Computed values

The recoil ejection of Ag from the surface of bare Ag(111) slab (kick along the outward normal to the Ag atom, which has 9 Ag-Ag bonds to the surface and is outermost, 0.86 nm² cell at 0 K, one trajectory after a recoil of 3.86 eV) was studied in r²SCAN molecular dynamics, where its surface-normal KE of Ag (t = 21.95 fs) equals 3.61 eV, its surface-normal KE of Ag (t = 39.99 fs) equals 3.26 eV, its surface-normal KE of Ag (t = 63.16 fs) equals 2.71 eV, its surface-normal KE of Ag (t = 89.05 fs) equals 2.06 eV, its surface-normal KE of Ag (t = 113.88 fs) equals 1.53 eV and its surface-normal KE of Ag (t = 148.77 fs) equals 0.99 eV.